Calculations on the gas-phase reaction Al(NiPr2)3 → Al(NiPr2)2 + NiPr2 with a collision-limit estimate on ωB97M-V//PBE0-D3(BJ) (remark: not checked against measurements) yield a log10 of an upper bound on the high-pressure rate constant in s⁻¹ (200 °C) of -20.0, a log10 of an upper bound on the high-pressure rate constant in s⁻¹ (300 °C) of -12.8 and a log10 of an upper bound on the high-pressure rate constant in s⁻¹ (400 °C) of -7.7. With a collision-limit estimate on PBE0-D3(BJ), we obtain for the gas-phase reaction AlCl2(SMe) → AlCl2 + SMe (remark: not checked against measurements) a log10 of an upper bound on the high-pressure rate constant in s⁻¹ (200 °C) of -20.8, a log10 of an upper bound on the high-pressure rate constant in s⁻¹ (300 °C) of -13.9 and a log10 of an upper bound on the high-pressure rate constant in s⁻¹ (400 °C) of -9.1. Calculations on the gas-phase reaction NCl3 → NCl2 + Cl with a collision-limit estimate on CCSD(T)//PBE0-D3(BJ) (remark: not checked against measurements) yield a log10 of an upper bound on the high-pressure rate constant in s⁻¹ (200 °C) of 1.4, a log10 of an upper bound on the high-pressure rate constant in s⁻¹ (300 °C) of 4.1 and a log10 of an upper bound on the high-pressure rate constant in s⁻¹ (400 °C) of 6.0. With a collision-limit estimate on PBE0-D3(BJ), we obtain for the gas-phase reaction MgCl(NHtBu) → MgCl + NHtBu (remark: not checked against measurements) a log10 of an upper bound on the high-pressure rate constant in s⁻¹ (200 °C) of -14.9, a log10 of an upper bound on the high-pressure rate constant in s⁻¹ (300 °C) of -9.1 and a log10 of an upper bound on the high-pressure rate constant in s⁻¹ (400 °C) of -5.0. With a collision-limit estimate on ωB97M(2)//PBE0-D3(BJ), we obtain for the gas-phase reaction Al(NH2)(NMe2)2 → Al(NH2)(NMe2) + NMe2 (remark: not checked against measurements) a log10 of an upper bound on the high-pressure rate constant in s⁻¹ (200 °C) of -22.5, a log10 of an upper bound on the high-pressure rate constant in s⁻¹ (300 °C) of -15.1 and a log10 of an upper bound on the high-pressure rate constant in s⁻¹ (400 °C) of -9.9. With a collision-limit estimate on CCSD(T)//PBE0-D3(BJ), we obtain for the gas-phase reaction RuCpI(CO)2 → RuCp(CO)2 + I (remark: not checked against measurements) a log10 of an upper bound on the high-pressure rate constant in s⁻¹ (200 °C) of -10.3, a log10 of an upper bound on the high-pressure rate constant in s⁻¹ (300 °C) of -5.6 and a log10 of an upper bound on the high-pressure rate constant in s⁻¹ (400 °C) of -2.2. Calculations on the gas-phase reaction [Ga(SMe)3]2 → 2 Ga(SMe)3 with a collision-limit estimate on r2SCAN-D4//PBE0-D3(BJ) (remark: not checked against measurements) yield a log10 of an upper bound on the high-pressure rate constant in s⁻¹ (200 °C) of 7.1, a log10 of an upper bound on the high-pressure rate constant in s⁻¹ (300 °C) of 9.2 and a log10 of an upper bound on the high-pressure rate constant in s⁻¹ (400 °C) of 10.6. With a collision-limit estimate on ωB97M(2)//PBE0-D3(BJ), we obtain for the gas-phase reaction ZnH(tBu) → ZnH + tBu (remark: not checked against measurements) a log10 of an upper bound on the high-pressure rate constant in s⁻¹ (200 °C) of -9.7, a log10 of an upper bound on the high-pressure rate constant in s⁻¹ (300 °C) of -4.8 and a log10 of an upper bound on the high-pressure rate constant in s⁻¹ (400 °C) of -1.3. Calculations on the gas-phase reaction [PbMe2]2 → 2 PbMe2 with a collision-limit estimate on ωB97M-V//PBE0-D3(BJ) (remark: not checked against measurements; at the collision or kT/h limit) yield a log10 of an upper bound on the high-pressure rate constant in s⁻¹ (300 °C) of 13.1 and a log10 of an upper bound on the high-pressure rate constant in s⁻¹ (400 °C) of 13.1. With a collision-limit estimate on ωB97M(2)//PBE0-D3(BJ), we obtain for the gas-phase reaction GaBr2 → GaBr + Br (remark: not checked against measurements) a log10 of an upper bound on the high-pressure rate constant in s⁻¹ (200 °C) of -0.9, a log10 of an upper bound on the high-pressure rate constant in s⁻¹ (300 °C) of 1.9 and a log10 of an upper bound on the high-pressure rate constant in s⁻¹ (400 °C) of 3.8. With a collision-limit estimate on ωB97M-V//PBE0-D3(BJ), we obtain for the gas-phase reaction Se(NMe2) → Se + NMe2 (remark: not checked against measurements) a log10 of an upper bound on the high-pressure rate constant in s⁻¹ (200 °C) of -9.7, a log10 of an upper bound on the high-pressure rate constant in s⁻¹ (300 °C) of -5.1 and a log10 of an upper bound on the high-pressure rate constant in s⁻¹ (400 °C) of -1.9. Calculations on the gas-phase reaction NI → N + I with a collision-limit estimate on ωB97M-V//PBE0-D3(BJ) (remark: not checked against measurements) yield a log10 of an upper bound on the high-pressure rate constant in s⁻¹ (200 °C) of -1.9, a log10 of an upper bound on the high-pressure rate constant in s⁻¹ (300 °C) of 1.0 and a log10 of an upper bound on the high-pressure rate constant in s⁻¹ (400 °C) of 3.0.